Calculated properties

- Nb2CoIrSn2 (#6): r²SCAN occupation n_5s per Sn atom 1.3, occupied Sn 5s band center relative to the valence band maximum -7.77 eV, occupation n_5p per Sn atom 2.9, occupied Sn 5p band center relative to the valence band maximum -2.75 eV
- ScPdZn (#107): r²SCAN occupation n_3d per Sc atom 2.0, occupied Sc 3d band center relative to the Fermi level -2.13 eV, occupation n_4d per Pd atom 9.4, occupied Pd 4d band center relative to the Fermi level -3.42 eV, occupation n_3d per Zn atom 9.9, occupied Zn 3d band center relative to the Fermi level -7.48 eV